Computed values

Crystal  Symmetry  System  measured  Method  Remark  Result
TiMoAl6  No. 12  neutral molybdenum on the aluminum site (next to 8 Al, 1 Mo and 3 Ti), calculated in a cell of 24 atoms  -  PBEsol  -  D(E) averaged from about 0.4 eV below to about 0.4 eV above EF 0.456 states/eV per atom
PtNiGeSi  No. 11  -  -  LDA  doubtful: it includes the strain energy of another functional's geometry  heat of formation -0.56 eV per atom
MgHg2  I4/mmm  (110) surface, 8.3 Å film  -  PBE  -  mean NN distance 2.980 angstrom; film thickness (nucleus to nucleus) 5.970 angstrom; separation of the closest pair of atoms 2.962 angstrom
Sc2AlN3  No. 164  (10-10) slab, film 5.4 angstroms in thickness  -  PBE  -  CBM depth below vacuum 3.10 eV
GaAlInB5N8  No. 6  -  -  PBEsol  doubtful: the cell and its end members may not have kept one structure  energy relative to the composition-weighted average of GaAl2B5N8 and GaIn2B5N8 in their Pm forms 84.04 meV/atom
GeSiN2O  No. 4  -  -  PBE  -  unit-cell parameter a 5.411 angstrom; b 5.029 angstrom; cell length c 5.429 angstrom; ρ_calc 3.641 g cm⁻³; mean NN distance 1.707 angstrom; conventional-cell β 116.7 deg
HfTi2N3  No. 139  -  -  PBEsol  -  cell volume per atom 10.1 Å³ per atom
rock-salt CdSe  -  (110) slab, film 8.0 angstroms in thickness  bulk CdSe (wurtzite, P63mc): band gap = 1.73 eV (at Γ)  RPBE  doubtful: the gap is so narrow that the bands may be crossed or inverted  calculated Eg (direct) 0.108 eV
ordered Ba0.75Sr0.25MoO4  No. 1  neutral vacancy on the oxygen sublattice (site 2 of 16), calculated in a cell of 24 atoms  -  PBEsol  -  average outward movement of the atoms coordinating the defect site 0.057 angstrom; largest displacement of a host atom 0.253 angstrom
InPS4  No. 5  sulfur-site arsenic (site 1 of 2), +0.75% equibiaxial strain parallel to (100), As doping level 25%  -  r2SCAN  -  cell spin magnetic moment 1 μB; maximum site-projected spin moment 0.374 μB
BeBrCl  No. 46  -  -  rev-vdW-DF2  -  energy relative to the composition-weighted average of BeBr2 and BeCl2 in their Ibam forms 2.938 meV/atom
Cs2PdHgCl6  No. 139  -  -  PW91  -  heat of formation -1.37 eV per atom
HfZr2N3  P-3m1  (10-10) surface, 11.1 Å film  -  PBEsol  -  E_surf 2.77 J m⁻²
AuIn2  Fm-3m  -  -  r2SCAN  -  D(E) averaged from about 0.4 eV below to about 0.4 eV above EF 0.307 states/eV per atom
Nb6AlSiC4  P-6m2  Pb substituting for Al, 1 in 4  -  PBE  -  unit-cell parameter a 3.144 angstrom; cell length c 18.83 angstrom; ⟨d⟩ from the doped site to its 12 NNs 3.054 angstrom; relative change in volume per atom 1.105 %
alpha-KHF2  -  (100) slab, film 8.2 angstroms in thickness  -  r2SCAN  -  E_surf 0.30 J m⁻²